Computed values

Task: estimate the PBE0-D3(BJ)//ωB97X-D3(BJ) result for the gas-phase ion-pair formation e⁻ + GeCl2I2 → GeClI2⁺ + Cl⁻ + e⁻ (remark: not checked against measurements).
Answer: thermochemical threshold energy at 0 K 7.87 eV

Task: estimate the PBE0-D3(BJ)/SMD//B3LYP-D4 result for OH⁻-mediated Ge–Si bond scission in the SiGe model cluster Ge(GeH3)(SiH3)(OH)-SiH3 in water (3 additional explicit water molecules, 1 M etchant, associative mechanism) (remark: this method missed its lab check; the change with temperature is unreliable; ωB97M-V's barriers for Ge and SiGe are far above those from measured etch rates).
Answer: log10 of the Eyring rate per bond in s⁻¹ (80 °C, 1 mol/L of etchant) -1.5

Task: estimate the DFT (r2SCAN) result for an O atom (bonded to 2 In and 1 Ga; 3.92 Å from the defect) at an O vacancy holding one H (charge +1; as H on metal; the missing O was bonded to 2 In, 1 Ga and 1 Zn; nearest metals In at 2.0 Å, Zn at 2.2 Å, In at 2.8 Å, Ga at 3.3 Å and Ga at 3.5 Å) in a-InGaZnO4 model prepared by cooling at 270 K/ps (remark: not checked against measurements; a learned potential made the glass; includes a lasting rearrangement of the glass; without the cell's charged background, about 0.2 eV higher per unit of positive charge; with the core hole its sign may differ).
Answer: initial-state O 1s binding-energy shift (relative to its element's mean in the defect-free film) -0.43 eV and initial-state O 1s binding-energy shift (relative to the same atom without the defect) -0.06 eV

Q: What does PBE0-D3(BJ)//ωB97X-D3(BJ) give for the gas-phase dissociative electron attachment e⁻ + PdI → Pd⁻ + I (remark: not checked against measurements; includes a large, rough spin-orbit shift)?
A: The thermochemical threshold energy at 0 K is 1.62 eV.

Q: What does DD-RSH-CAM give for As on Ba's site in tetragonal BaTiO3 (space group P4mm) (remark: the perfect host is probably unstable at 0 K; the carriers may be the host's own; a charge may not be stable; a further charge may be stable)?
A: The highest stable charge is 3 e.

Q: What does HSE06-D3//r²SCAN+rVV10 give for CoCp2 adsorbed on hydroxylated α-Al2O3(0001), with 15.3 bridging OH per nm² (molecular adsorption, coverage 0.73 nm⁻²) (remark: not checked against measurements)?
A: The adsorption energy (negative if bound) is -0.83 eV.

Q: What does r²SCAN+rVV10 give for an α-In2Se3-type monolayer of In2S3 (relaxed from a polar start, fourfold metal below and sixfold above) (remark: not checked against measurements; another form is lower than the polar one)?
A: The thickness between its outer atomic planes is 6.36 Å, the height of the middle anion above the metals' mean is 0.377 Å, the out-of-plane 2D polarization (positive upward) is -14.51 pC/m and the electrostatic potential step (vacuum above minus below) is -1.639 V.

Task: estimate the rev-vdW-DF2 result for the Cu adatom defect in free-standing monolayer WS2 (2H phase) (remark: not checked against measurements).
Answer: binding energy of the free neutral atom to the sheet (positive if bound) 1.13 eV

Task: estimate the hybrid DFT (HSE06) result for the point defect O_{i} in c-diindium trioxide (charge -1, spin 1/2, about C1 symmetry, nucleus: In with 7 O at 2.15 to 2.33 Å, 2.15 Å from the atom with the most spin) (remark: this charge is never the stable one; the isotropic part lacks core polarization).
Answer: principal ¹¹⁵In hyperfine value (smallest in size) -165 MHz, principal ¹¹⁵In hyperfine value (middle in size) -169 MHz and principal ¹¹⁵In hyperfine value (largest in size) -178 MHz

Task: estimate the r²SCAN-D4/SMD//B3LYP-D4 with 12 explicit outer waters result for [MoO2(OH)2(H2O)](aq) + C9H7NO(aq) = [MoO2(C9H6NO)(OH)(H2O)](aq) + H2O (ligand, in any protonation state: 8-hydroxyquinolinate) (remark: not checked against measurements, and ωB97M-V/SMD's mean absolute error on binding constants is 1.8 log units).
Answer: log10 of the equilibrium constant at 25 °C 7.0

Q: What does rev-vdW-DF2 give for SiCl transfer from adsorbed cyclo[CH(SiCl)CHCHCHCH] to the Si-terminated IrSi(011) surface (indexed with b < a < c) to leave adsorbed Cp (remark: not checked against measurements)?
A: The reaction energy (each species adsorbed separately) is 0.40 eV.

Q: What does PBE0-D3(BJ)//ωB97X-D3(BJ) give for the gas-phase ligand exchange Al(CH3)2Cl + SiCl4 → Al(CH3)Cl2 + SiCl3CH3 (remark: not checked against measurements)?
A: The reaction enthalpy at 298 K is -87.0 kJ/mol.

Task: estimate the hybrid DFT (HSE06) result for interstitial H near the interface of amorphous ZrO2 on amorphous Al2O3 (0.6 Å into the amorphous Al2O3 from interface 1, bonded to 1 O at charge +1, bonded to 2 Zr at charge -1) (remark: one site in one model; this method missed its lab check; includes rebonding).
Answer: mass-weighted displacement ΔQ between the charge states (+1/-1) 8.5 amu^½ Å

Task: estimate the scalar-relativistic LDA result for an isolated pair of neutral B and Sc atoms (lowest electronic state found, spin-unrestricted) (remark: unlike r2SCAN's).
Answer: net number of unpaired spins (0.15 Å apart) 0.00 and net number of unpaired spins (0.2 Å apart) 0.00

Task: estimate the PBE0-D3(BJ)//ωB97X-D3(BJ) result for the gas-phase reaction MoOCl4 + cyclo[OSiH2OSiH2OSiH2] → MoO(OSiH2OSiH2OSiH2Cl)Cl3 (second reactant: a molecular model of a siloxane ring of three Si; surface modeled: silica) (remark: not checked against measurements; the new group bends back onto the metal, which a surface may not allow).
Answer: reaction enthalpy at 298 K -43.3 kJ/mol

Task: estimate the HSE06 + Boltzmann transport with a constant mean free path result for HfMoP (space group P-62m) (r2SCAN structure) (remark: not checked against measurements).
Answer: transverse orbital magnetoresistance Δρ/ρ (averaged over three axes, with field times mean free path at 100 T nm) 2.7 %, transverse orbital magnetoresistance Δρ/ρ (averaged over three axes, with field times mean free path at 1000 T nm) 71 %, longitudinal orbital magnetoresistance Δρ/ρ (averaged over three axes, with field times mean free path at 100 T nm) 1.8 % and longitudinal orbital magnetoresistance Δρ/ρ (averaged over three axes, with field times mean free path at 1000 T nm) 37 %

Q: What does RPBE give for the Σ3 (111)[1-10] symmetric tilt grain boundary in CsCl-type NiAl (tension along z (GB normal) at 0 K, εxx = εyy = 0, 32-site bicrystal, min. width 4.0 Å, inter-GB distance 14 Å, ENCUT = 450 eV, εzz referred to the pure bicrystal length, σzz > 0 for tension)?
A: The normal stress (at 18% strain) is 20.6 GPa.

Task: estimate the DFT (r2SCAN) result for the Rh(111) (fcc)/NiSi(010) (MnP-type) contact (from bottom to top, interface supercell of 23:5 surface cells, strain no more than 0.4%, close-packed rows 3° off those of the crystal before) (remark: an idealized interface; a lower structure may exist).
Answer: interlayer spacing (between the lower Rh and the upper NiSi) 2.02 Å, shortest Rh-Si distance (between the lower Rh and the upper NiSi) 2.28 Å and shortest Rh-Ni distance (between the lower Rh and the upper NiSi) 2.44 Å

Q: What does LAK on r²SCAN geometries give for an O atom (bonded to 3 Ga at 1.82 to 1.99 Å) in amorphous form of Ga2O3 (pristine structure from quench run 2) (remark: such values missed their lab check; a learned potential made the glass)?
A: The quadrupole coupling C_Q of ¹⁷O is 4.65 MHz.

Q: What does HSE06 on r²SCAN+rVV10 geometries give for m-Hf0.5Zr0.5O2 (space group P21/c) with substitutional Gd at 3.12% of cation sites and F at 1.56% of anion sites (cell and ions relaxed to zero stress, single Zr16Hf15GdO63F SQS cell) (remark: not checked against measurements)?
A: The energy relative to the polar Pca21 phase is -61.5 meV per formula unit.

Task: estimate the r²SCAN ΔSCF result for the Se_{Si}–S_{Si} complex in diamond cubic elemental silicon (space group Fd-3m, No. 227) (charge +2, atom: Se with 3 Si at 2.40 to 2.41 Å, part of the defect) (remark: such values missed their lab check, which had only other elements; one k-point can split like atoms by about 0.3 eV).
Answer: initial-state part of the Se 3d shift (relative to Se on Si's site at charge 0) 0.22 eV

Task: estimate the scalar-relativistic CCSD(T) result for an isolated pair of neutral Sr and Tl atoms (lowest electronic state found, relative to the separate atoms) (remark: not checked against measurements; lacks spin-orbit coupling, which matters here).
Answer: interaction energy (1.1 Å apart) 180.2 eV, interaction energy (1.2 Å apart) 120.6 eV, interaction energy (1.3 Å apart) 82.46 eV, interaction energy (1.4 Å apart) 57.34 eV, interaction energy (1.5 Å apart) 40.35 eV and interaction energy (1.6 Å apart) 28.67 eV

Q: What does r²SCAN+rVV10//rev-vdW-DF2 give for Al(CH3)2ClF* → Al(CH3)2Cl* + F* on the Al-terminated Al3Ta(110) surface (remark: the same calculation in rev-vdW-DF2 missed its lab check; the barrier may be too low, as DFT didn't follow the whole path)?
A: The activation barrier from the adsorbed reactant is 1.14 eV.

Q: What does HISS give for near-interfacial V_O in an amorphous Al2O3/In3GaZn2O8 bilayer, both layers amorphous (interface 1, depth 3.3 Å into a-Al2O3, first shell of 4 Al, Fermi energy at the a-In3GaZn2O8 VBM, molecular O2 as reference) (remark: one site in one model; not checked against measurements)?
A: The formation energy (charge 0) is 7.37 eV.

Task: estimate the r²SCAN-D4/SMD//B3LYP-D4 result for the aqueous cleavage of the Si-H bond of Si(BH3⁻)(SiH3)(OH)-H (a cluster model of silicon with boron) by HF2⁻ (3 further explicit waters, etchant at 1 mol/L, direct path with no adduct) (remark: this method missed its lab check; continuum solvation is poor at so high a charge).
Answer: Gibbs energy of the reactant complex relative to the separated reactants (25 °C) 19.1 kJ/mol, Gibbs energy of the transition state relative to the separated reactants (Si-F forms, Si-H breaks and H transfer, 25 °C) 87.1 kJ/mol and Gibbs energy of the product complex relative to the separated reactants (25 °C) -67.8 kJ/mol

Task: estimate the HISS result for interstitial H in a non-crystalline In-Ga-Zn mixed oxide (In:Ga:Zn = 1:3:2 by moles of metal) (mean value over the sites) (remark: a learned potential made the glass; not checked against measurements; in r2SCAN it would probably ionise first at some sites; a larger cell would probably lower r2SCAN's barrier at some sites).
Answer: lowest single-hop barrier (charge -1, from H on metal to a hydroxyl) 1.25 eV

Q: What does r²SCAN+rVV10 give for the 180° polarization domain wall on (31-40) in wurtzite-structure AlN (IDB*, kink density 1 per 3.5 cells, wall displacement via kink migration, εxx = εyy = +3% with z along the polar axis) (remark: not checked against measurements)?
A: The wall energy is 244.1 mJ/m², the barrier for the whole wall to move one step is 106.5 mJ/m², the field that removes the barrier for the whole wall to move at 0 K is 21 MV/cm and the change in polarization across the wall is 241.7 μC/cm².

Task: estimate the PBE0-D3(BJ) result for gaseous In(iBu)3.
Answer: dipole moment 0.39 D, HOMO energy -6.34 eV, calculated HOMO-LUMO gap 5.49 eV, zero-point energy 951.1 kJ/mol, standard entropy at 298 K 609 J/(mol K) and harmonic wavenumber of the strongest infrared band 3085 cm-1

Task: estimate the r²SCAN with semicore states result for an O atom (bonded to 1 In, 1 Ga and 2 Zn at 1.89 to 2.39 Å) in a-InGaZnO (In:Ga:Zn = 2:2:1) (pristine structure from quench run 4) (remark: such values missed their lab check; a learned potential made the glass).
Answer: quadrupole coupling C_Q of ¹⁷O -2.35 MHz

Task: estimate the HSE06 on r²SCAN geometries result for an O atom (bonded to 4 In; 3.97 Å from the defect) at an O vacancy holding one H (charge -1; as H on metal; the missing O was bonded to 1 In, 1 Ga and 2 Zn; nearest metals In at 1.4 Å, In at 2.1 Å, In at 2.1 Å, Zn at 3.0 Å and Ga at 3.4 Å) in amorphous In-Ga-Zn oxide (In:Ga:Zn = 4:2:3) (remark: such values missed their lab check; a learned potential made the glass; metals trap two of the electrons, and in HSE06 such forms are almost never as stable as charge +1).
Answer: quadrupole coupling C_Q of ¹⁷O 2.42 MHz

Task: estimate the scalar-relativistic r²SCAN result for an isolated neutral He–Tc atom pair (lowest-energy electronic state found).
Answer: energy of the next electron configuration found above the lowest (1.5 Å apart) 0.19 eV, energy of the next electron configuration found above the lowest (1.6 Å apart) 0.17 eV, energy of the next electron configuration found above the lowest (1.8 Å apart) 0.05 eV, energy of the next electron configuration found above the lowest (2 Å apart) 0.04 eV, energy of the next electron configuration found above the lowest (2.2 Å apart) 0.09 eV and energy of the next electron configuration found above the lowest (2.4 Å apart) 0.12 eV

Q: What does transition-state theory on rev-vdW-DF2//r²SCAN+rVV10 give for the reaction Ru(tmm)(CO)3 → Ru(tmm)(CO)2* + CO (Ru(tmm)(CO)3 = tricarbonyl(trimethylenemethane)ruthenium) at a full inhibitor layer of acetylacetone (enol) (bound by Hacac + OH* → C5H7O2* + H2O; 3.3 per nm²) on non-crystalline HfO2 with 6.7 surface OH groups per square nanometer (surface cell area 1.19 nm², p = 10 Pa) (remark: not checked against measurements; from a constrained structure, not a true saddle; one patch of a glass that a learned potential made; with estimated vibrations)?
A: The log10 of the rate constant of the reaction from the adsorbed state in s⁻¹ (250 °C) is -26.9.